Crystal & Symmetry & Theory & Remark & Result \\
\hline
CuBe₄Al & P6₃mc & r²SCAN & - & enthalpy of formation -0.09 eV per atom \\
Pb3S2Br2 & R-3m & r²SCAN+rVV10 & - & atomic volume 29.8 Å³ per atom \\
ZnBe₄O₅ & Pna2₁ & HSE & - & enthalpy of formation -2.56 eV per atom \\
Na₂Sn(C₂O₄)₂ & C2/c & r²SCAN & - & enthalpy of formation -1.46 eV per atom \\
Mn₄AsCl₅ & P1̄ & r²SCAN+U+rVV10 & - & atomic volume 22.2 Å³ per atom \\
MgTi₂I₆ & R3̄m & r²SCAN+rVV10 & the magnetic order is undecided & magnetization M 0.00 μ_B/atom \\
Hg3Au2S4 & P-42c & r²SCAN+rVV10 & - & shear modulus μ 9 GPa; Young's modulus E 26 GPa \\
Sr₂VWO₆ & I4/m & r²SCAN+U & the magnetic order is undecided & maximum on-site magnetic moment 1.48 μB \\